Simulation summary

HSE run on TaNbW2Co8 in P3m1, #156, -4.5% uniaxial strain along [1-100] finished: V/N = 12 A^3/atom
HSE run on CdHfF6 in R-3, #148 finished: calculated VBM–CBM gap = 8.1 eV